Simulation summary

LAK ΔSCF on r2SCAN geometries predicts that an O atom (neighbours Ga at 1.83 Å (which has 4 O), Ga at 1.85 Å (4 O), Zn at 1.96 Å (4 O)) in In-Ga-Zn oxide (amorphous, 1:3:2 metal atomic ratio) (pristine, quenched model 7) (remark: not checked against measurements; a learned potential made the glass) has an O 1s XPS binding energy shift vs. the mean over O atoms in the defect-free film of 0.60 eV.
B3LYP-D4/C-PCM gives the first transition state in the aqueous cleavage of the Si-O bond of Si(OH)3-OCH3 (a cluster model of deposited SiO2) by HF2⁻ (3 further explicit waters, etchant at 1 mol/L, associative path; at this point: Si-F forms and H transfer) a Si–O distance to the leaving group of 1.685 Å, an imaginary frequency magnitude of 126 cm-1, a forming Si–F bond distance of 2.116 Å and an angle of the bond being formed to the leaving-group bond of 178 deg.
RPBE//rev-vdW-DF2 gives the reaction Ru(acac)2(CO)2* → Ru(acac)2(CO)* + CO* on Ru(0001) precovered with 1.9 acac per nm² (1.59 nm² cell, acac: acetylacetonate) (remark: the saddle has no imaginary mode on a rigid slab; any barrier to entering the layer is left out) an ETS − E(gas-phase reactant) of 2.63 eV.
r2SCAN+rVV10 gives a surface Si atom (bonded to 3 N, and to N of the adsorbate; 0.3 Å below the adsorbate-free surface's top heavy atom) beside reacted SiMe3(NMe2) (split into C4H11NSi (on N and Si), H (on N) and CH3 (on Si)) on bare (0001)-oriented β-Si3N4 surface (θ = 0.67 nm⁻²) (remark: the surface is metastable, as it has a lower form; other products may be lower) a shortest Si-N bond distance of 1.68 Å, a distance from Si to its farthest bonded N neighbor of 1.74 Å and a distance from surface Si to the bonded N atom of the adsorbate of 1.84 Å.
HSE06 ΔSCF on r2SCAN geometries gives an In atom (neighbours O at 2.10, 2.11, 2.13, 2.14 and 2.28 Å; nearest metal Zn at 3.10 Å; 3.76 Å from the defect) at interstitial H (charge +1; as a hydroxyl; nearest metals Ga at 2.3 Å, Ga at 2.5 Å, Ga at 2.6 Å, In at 2.7 Å and In at 3.5 Å) in In-Ga-Zn oxide (amorphous, 2:2:1 metal atomic ratio) (remark: not checked against measurements; a learned potential made the glass; includes a lasting rearrangement of the glass; without the cell's charged background, about 0.2 eV higher per unit of positive charge) an In 3d XPS binding energy shift vs. the mean over In atoms in the defect-free film of 0.13 eV.
r2SCAN predicts that an O atom (bonded to 1 In and 3 Zn; 3.25 Å from the defect) at an O vacancy holding two H (charge +2; as one H on metal and a hydroxyl; the missing O was bonded to 2 In and 2 Zn; nearest metals Zn at 2.0 Å, In at 2.1 Å, In at 2.6 Å, Zn at 3.0 Å and Zn at 3.0 Å) in In-Zn-O in the amorphous phase (In:Zn at. ratio 1:2) (remark: not checked against measurements; a learned potential made the glass; without the cell's charged background, about 0.2 eV higher per unit of positive charge; with the core hole its sign may differ) has an O 1s XPS binding energy shift (initial-state approximation) referenced to the mean of all O sites in the defect-free film of 0.42 eV and an O 1s binding energy shift without final-state effects, relative to the same atom in the absence of the defect of 0.27 eV.
B3LYP-D4/C-PCM with no outer waters predicts that [Ta(H3SiO4)2(OH)3(H2O)]⁰(aq) (distorted octahedral, singlet, ligand bound by 2 O, protonated at O ×6; ligand, in any protonation state: silicate) has a shortest tantalum–ligand oxygen bond distance of 1.956 Å, a longest bond length from Ta to the ligand's O of 1.972 Å, a shortest distance from Ta to a coordinated hydroxide oxygen of 1.913 Å, a maximum Ta–O bond length to a hydroxide ligand of 1.984 Å and a length of the Ta–O(aqua) bond of 2.338 Å.
rev-vdW-DF2//r2SCAN+rVV10 predicts that the reaction [CH3O3S]* + MoO2Cl2 → Cl* + [CH3O3S]MoO2Cl at a full inhibitor layer of methanesulfonic acid (bound by MeSO3H + OH* → CH3SO3* + H2O; 3.6 per nm²) on a-Al2O3 with an OH site density of 7.2 sites/nm² (1.11 nm² supercell) (remark: not checked against measurements; from a constrained structure, not a true saddle; one patch of a glass that a learned potential made; the slab has a lower form; the true top may be higher) has a ΔE‡ relative to the separated reactants of 0.19 eV and an activation energy from the adsorbed state of 0.88 eV.
HISS gives defect complex of Al_Zn and H near the interface of amorphous HfO2 on amorphous InGaZn4O7 (z = 0.1 Å into amorphous InGaZn4O7, with z = 0 at interface 1) (remark: one site in one model; not checked against measurements) a passivation reaction energy referenced to H2 molecules, with the Fermi level at mid-gap of amorphous InGaZn4O7 (negative = exothermic) of -1.96 eV.
r2SCAN gives a Zn atom (bonded to 4 O; 2.72 Å from the defect) at interstitial H (charge -1; as H on metal; nearest metals Zn at 1.8 Å, In at 1.9 Å, Ga at 2.6 Å, Zn at 2.7 Å and Ga at 3.4 Å) in low-density amorphous InGaZnO4 (5.53 g/cm³) (remark: not checked against measurements; a learned potential made the glass; usually not the lowest form at this charge; without the cell's charged background, about 0.2 eV higher per unit of positive charge; with the core hole its sign may differ) a Zn 1s XPS binding energy shift (initial-state approximation) referenced to the mean of all Zn sites in the defect-free film of 0.04 eV and a Zn 1s binding energy shift without final-state effects, relative to the same atom in the absence of the defect of 0.04 eV.
rev-vdW-DF2 predicts that Al(CH3CH(CH2)CH3)3 adsorbed on Al/Ni-terminated NiAl(110) precovered with 3.0 (Cp) per nm² (1.64 nm² cell) (remark: it may split as it lands) has a net Bader charge of the adsorbate of -0.02 e, a Δφ on adsorption of 0.47 eV and a highest harmonic vibrational frequency of the adsorbate of 3014 cm-1.
r2SCAN on r2SCAN+rVV10 geometries gives a surface W atom (bonded to 10 W, and to Al of the adsorbate; level with the adsorbate-free surface's top heavy atom; W-W 2.64 to 3.30 Å, W-adsorbate Al 2.70 Å; one of 2 alike) beside the adsorbed product of the step AlMe3 → AlMe2* + Me* on bare W(110) (coverage 0.88 per nm²) (remark: the product may have lower forms) a Bader charge on W in the ground state of -0.40 e and a W Bader charge (core-hole state, incl. hole charge) of -1.01 e.